Calculated properties

LaCu2InO4 (010) surface (space group C2/m), 7.3 Å film; SevenNet-l3i5 (machine-learned potential); surface energy γ 0.56 J/m^2
β-molybdenum monoboride (001) surface (space group Cmcm), 9.2 Å film; PBEsol; surface energy γ 3.83 J/m^2
ordered Ta0.5Nb0.5C (11-20) surface (space group P-6m2), 9.3 Å film; PBE; surface energy γ 3.36 J/m^2
ordered Ga0.75Al0.25As (010) surface (space group Cm), 10.2 Å film; MACE-MPA-0 (machine-learned potential); surface energy γ 0.60 J/m^2
NiAs-type PtSb (11-20) surface (space group P6_3/mmc), 6.3 Å film; PBE; surface energy γ 0.69 J/m^2
Cu3Zn (space group R-3m), (11-20) surface, 7.6 Å film; LDA; surface energy γ 1.79 J/m^2
rock-salt TiN (space group Fm-3m), (110) surface, 8.9 Å film; PBE (remark: doubtful: it includes the strain energy of another functional's geometry); surface energy γ 2.63 J/m^2
B2 MgRh (110) surface, 8.8 Å film; rVV10 (remark: doubtful: it includes the strain energy of another functional's geometry); surface energy γ 1.70 J/m^2